DFT results

[r²SCAN] Ca5Ni15B4 (space group P63/mmc): bulk modulus = 131 GPa
[r²SCAN] YFe2Si2B (space group P4/mmm): bulk modulus = 147 GPa
[r²SCAN] ZnIn₂Ga (space group R3m, #160): bulk modulus = 44 GPa
[r2SCAN+rVV10] TaNi2TeSe (space group Pnma): bulk modulus = 56 GPa
[r2SCAN+U] BaV₂F₆ (space group P3̄1m, #162): bulk modulus = 64 GPa
[r²SCAN] LuNi₄As₂ (space group P4₂/mnm, #136): bulk modulus = 166 GPa
[r²SCAN] SrNiSi₂ (space group Cmcm, #63): bulk modulus = 90 GPa
[r²SCAN] Nd2ZrSe5 (space group Pnma): bulk modulus = 72 GPa
[r²SCAN] sudburyite (PdSb) (space group P63/mmc): bulk modulus = 115 GPa
[r2SCAN+rVV10] α-Zr(HPO₄)₂·H₂O: bulk modulus = 24 GPa
[r²SCAN] Sr₃Ga₃Ge₂ (space group Cmcm, #63): bulk modulus = 45 GPa
[r²SCAN] alpha-Eu₂GeS₄: bulk modulus = 38 GPa
[r²SCAN] Hg2CdO2(SO4) (space group P-1): bulk modulus = 64 GPa
[r2SCAN+rVV10] Y₃AsTe₃ (space group P6₃/m, #176): bulk modulus = 34 GPa
[r²SCAN] Sr₂Pd₄As₃ (space group I4̄m2, #119): bulk modulus = 92 GPa
[r2SCAN+rVV10] C24H28N2O6 (space group P-1): bulk modulus = 13 GPa